Calculations on BeCu2GeS4 (space group I-4) (-0.5% biaxial strain in the (001) plane) with HSE06 yield an onset of strong absorption (10 per μm) of 3.140 eV, a reflectance at 589 nm of 20.54 %, a refractive index at 589 nm of 2.658, an extinction coefficient at 589 nm of 0.000, a refractive index at 193 nm of 2.910 and an extinction coefficient at 193 nm of 1.365.
With PBEsol, we obtain for HfPbS3 (space group R-3) (using the BaHfS3 cell parameters) an onset of strong absorption (10 per μm) of 2.017 eV, a reflectance at 589 nm of 40.16 %, a refractive index at 589 nm of 4.353, an extinction coefficient at 589 nm of 0.667, a refractive index at 193 nm of 1.810 and an extinction coefficient at 193 nm of 1.754.
With r2SCAN0, we obtain for AlGa3In4Sb8 (space group P-4m2) an onset of strong absorption (10 per μm) of 2.277 eV, a reflectance at 589 nm of 35.61 %, a refractive index at 589 nm of 3.933 and an extinction coefficient at 193 nm of 2.757.
With r2SCAN, we obtain for ordered AlP0.4As0.6 (space group I-4m2) (under 1 GPa) an onset of strong absorption (10 per μm) of 3.630 eV, a reflectance at 589 nm of 25.97 %, a refractive index at 589 nm of 3.078, an extinction coefficient at 589 nm of 0.001, a refractive index at 193 nm of 1.490 and an extinction coefficient at 193 nm of 2.981.
With HSE06, we obtain for Cd3MgS3Se (space group Amm2) an onset of strong absorption (10 per μm) of 3.515 eV, a reflectance at 589 nm of 18.32 %, a refractive index at 589 nm of 2.496, an extinction coefficient at 589 nm of 0.002, a refractive index at 193 nm of 2.818 and an extinction coefficient at 193 nm of 1.689.
Calculations on Cu2ZnSiSe4 (space group Pmn21) (at 0.5 GPa) with r2SCAN yield an onset of strong absorption (10 per μm) of 2.588 eV, a reflectance at 589 nm of 27.19 %, a refractive index at 589 nm of 3.161, an extinction coefficient at 589 nm of 0.229, a refractive index at 193 nm of 2.291 and an extinction coefficient at 193 nm of 1.992.
Calculations on AtBi3O4 (space group P4/mmm) with r2SCAN yield an onset of strong absorption (10 per μm) of 2.868 eV, a reflectance at 589 nm of 23.68 %, a refractive index at 589 nm of 2.877, an extinction coefficient at 589 nm of 0.218, a refractive index at 193 nm of 1.948 and an extinction coefficient at 193 nm of 1.797.
With HSE06, we obtain for Cd3HgS4 (space group R3m) an onset of strong absorption (10 per μm) of 3.033 eV, a reflectance at 589 nm of 19.29 %, a refractive index at 589 nm of 2.514, an extinction coefficient at 589 nm of 0.333, a refractive index at 193 nm of 2.806 and an extinction coefficient at 193 nm of 1.101.
With PBEsol, we obtain for BaO7Si2Zn2 (space group Cmcm) ([100], [001] shear strain component = +4.5%) an onset of strong absorption (10 per μm) of 5.118 eV, a reflectance at 589 nm of 8.374 %, a refractive index at 589 nm of 1.814, an extinction coefficient at 589 nm of 0.000, a refractive index at 193 nm of 2.082 and an extinction coefficient at 193 nm of 0.336.
With evGW0@r2SCAN, we obtain for Bi2CN2O2 (space group P-3m1) an onset of strong absorption (10 per μm) of 3.352 eV, a reflectance at 589 nm of 18.96 %, a refractive index at 589 nm of 2.542, an extinction coefficient at 589 nm of 0.000, a refractive index at 193 nm of 2.554 and an extinction coefficient at 193 nm of 2.089.
Calculations on Cl6K2NaY (space group R-3) (+3% equibiaxial strain in (0001), other strain components zero) with HSE06 yield an onset of strong absorption (10 per μm) of 6.871 eV, a reflectance at 589 nm of 5.294 %, a refractive index at 589 nm of 1.598, an extinction coefficient at 589 nm of 0.000, a refractive index at 193 nm of 1.997 and an extinction coefficient at 193 nm of 0.001.
Calculations on α-O2Te (space group P41212) (+3% (001) biaxial strain) with WC yield an onset of strong absorption (10 per μm) of 3.143 eV, a reflectance at 589 nm of 21.04 %, a refractive index at 589 nm of 2.695, an extinction coefficient at 589 nm of 0.000, a refractive index at 193 nm of 2.027 and an extinction coefficient at 193 nm of 1.453. Measurements on unstrained O2Te (P41212) find a refractive index of 2.26 (at 633 nm).
Calculations on AlAu4Ga3Zr4 (space group P-43m) ([001] axis strained uniaxially by +2%) with r2SCANh yield an onset of strong absorption (10 per μm) of 1.453 eV, a reflectance at 589 nm of 48.19 %, a refractive index at 589 nm of 5.276, an extinction coefficient at 589 nm of 1.161, a refractive index at 193 nm of 1.620 and an extinction coefficient at 193 nm of 2.069.
Calculations on F5HHfK2 (space group Amm2) (under 8 GPa) with MS1 yield an onset of strong absorption (10 per μm) of 6.176 eV, a reflectance at 589 nm of 5.919 %, a refractive index at 589 nm of 1.643, an extinction coefficient at 589 nm of 0.000, a refractive index at 193 nm of 2.186 and an extinction coefficient at 193 nm of 0.509.
Calculations on CdHgMg2Te4 (space group P3m1) (using the Mg2HgZnTe4 cell parameters) with HSE06 yield an onset of strong absorption (10 per μm) of 3.165 eV, a reflectance at 589 nm of 21.48 %, a refractive index at 589 nm of 2.700, an extinction coefficient at 589 nm of 0.254, a refractive index at 193 nm of 2.091 and an extinction coefficient at 193 nm of 2.261.
With TASK, we obtain for CoH6Rb3 (space group Fm-3m) (+1.2% (111) biaxial strain) an onset of strong absorption (10 per μm) of 5.282 eV, a reflectance at 589 nm of 7.209 %, a refractive index at 589 nm of 1.734, an extinction coefficient at 589 nm of 0.000, a refractive index at 193 nm of 1.068 and an extinction coefficient at 193 nm of 1.654.